Crystal	Symmetry	System	Method	Remark	Result
Ru₂Si	Pnma, orthorhombic	-	rev-vdW-DF2	-	volume 13 Å³ per atom
exchange reaction NbF₅(g) + AlCl₃(g) → NbClF₄(g) + AlCl₂F(g)	-	-	collision-limit rate theory on ωB97M-V//ωB97X-D3(BJ)	not checked against measurements; no saddle was found, and the real rate may be far lower; the pair may be trapped as a complex	log10 of an upper bound on the reaction probability per collision (100 °C, high-pressure limit) -0.4; log10 of an upper bound on the reaction probability per collision (200 °C, high-pressure limit) -0.3; log10 of an upper bound on the reaction probability per collision (300 °C, high-pressure limit) -0.2; log10 of an upper bound on the reaction probability per collision (400 °C, high-pressure limit) -0.2
amorphous InGaZnO4 (cooled at 3 K/ps)	-	H atom (neighbours Ga at 1.61 Å (which has 3 O), Zn at 1.88 Å (3 O); nearest O at 2.70 and 2.78 Å) at an O vacancy holding one H (charge -1; as H on metal; the missing O was bonded to 1 Ga and 2 Zn; nearest metals Ga at 1.8 Å, Zn at 2.0 Å, Zn at 2.7 Å, Ga at 3.0 Å and Ga at 3.3 Å)	r²SCAN	such values missed their lab check, which had only other elements; a learned potential made the glass; metals trap two of the electrons, and in HSE06 such forms are almost never as stable as charge +1; includes a lasting rearrangement of the glass	quadrupole coupling C_Q of ²H 0.058 MHz; field-gradient asymmetry η 0.40
the gas-phase ion-pair formation e⁻ + HfBr(NMe2)2 → HfBr(NMe2)⁺ + NMe2⁻ + e⁻	-	-	PBE0-D3(BJ)//ωB97X-D3(BJ)	not checked against measurements	thermochemical threshold energy at 0 K 9.90 eV
first transition state in the aqueous cleavage of the Si-N bond of Si(NH2)-NH at a corner of the cage Si4(NH)6, whose other corners bear H (a cluster model of silicon nitride) by HF2⁻	-	3 further explicit waters, etchant at 1 mol/L, associative path; at this point: Si-F forms	ωB97M-V/SMD//B3LYP-D4	-	Si-N Wiberg bond order (bond to the leaving group) 0.70; intrinsic atomic orbital charge on the central Si 1.71 e; intrinsic atomic orbital charge on the leaving N -1.18 e; Si-F Wiberg bond order (forming bond) 0.18
H-covered Si₀.₅Ge₀.₅(100) surface (2×1, 1 H on each dimer atom)	-	etch step (*Si)SiH3 + *Ge-H → *Si + *Ge + SiH4(g) (SiH4 leaving, with a neighbour's H; once the site has reacted with 2 H2), Si site with initial bond lengths Si–H 1.48, 1.48, 1.49 Å and Si–Si 2.35 Å, 2.35 Å bond cleaved, 1.22 nm² cell	HSE06-D3(BJ)//r2SCAN+rVV10	r2SCAN+rVV10 missed its lab check on barriers; may include the relief of strain in an etched pit; one random arrangement of the alloy	reverse barrier (from the adsorbed products) 0.45 eV
rutile-type TiO₂	-	(111)-oriented C2 film, biaxial misfit strain u_m = +2%, parent rutile cell axes ordered a ≤ b	PBEsol	not checked against measurements; functionals give different space groups; undoped rutile TiO2 comes out much too soft	mean polar displacement of Ti along a 0.001 Å; mean polar displacement of Ti along b 0.001 Å; mean polar displacement of Ti along c 0.000 Å; ionic polarization from formal charges 0.3 μC/cm²
alpha-alumina	R3̄c, rhombohedral	carbon substituting for aluminum paired with an oxygen self-interstitial (C(Al)–Oᵢ), charge -3, C1 symmetry, local vibrational mode: the highest of 3, shared by the defect's O and C	r²SCAN	its lab check passed, but had no case like this	harmonic wavenumber 1647 cm-1; harmonic wavenumber (¹³C in place of ¹²C at the defect's C) 1608 cm-1; harmonic wavenumber (¹⁸O in place of ¹⁶O at the defect's O) 1615 cm-1
SiHN(C(CH3)(NCH3))(CH3) adsorbed on Ru/Si-terminated CsCl-type RuSi(110)	-	-	RPBE//rev-vdW-DF2	the same calculation in rev-vdW-DF2 missed its lab check	formation energy (against CH4(g), NH3(g), SiH4(g) and H2(g)) 4.68 eV
dissociative (e,2e) reaction of gas-phase WH₂F leading to atomic F and rearranged WH₂⁺	-	-	B2GP-PLYP-D3(BJ)//ωB97X-D3(BJ)	not checked against measurements	thermochemical threshold energy at 0 K 14.12 eV
the reaction Al(Cp)* → Al* + (Cp)* on Al/Ir-terminated IrAl(110)	-	-	RPBE//rev-vdW-DF2	-	activation barrier from the adsorbed reactant 1.74 eV; energy of the transition state relative to the gas-phase reactant -0.93 eV
cubic aluminum arsenide	-	chromium substituting for aluminum (Cr(Al)), atoms exchanged with reservoirs of the pure elements	r2SCAN with HSE06 band edges	not checked against measurements	formation energy with Fermi level in mid gap 1.90 eV; most stable charge with Fermi level in mid gap 0.00 e